First-principles data

Formula  Symmetry  Functional  Remark  ΔE_mix vs. P21/m Ca2AuN and P21/m Ca2InN [meV/atom]
orthorhombic Ca4InAuN2  Amm2  rev-vdW-DF2  doubtful: it includes the strain energy of another functional's geometry  26.52